We ran PBEsol, harmonic on PrRuGe (space group P4/nmm) and found that its PBEsol average force constant of germanium is 158 N/m.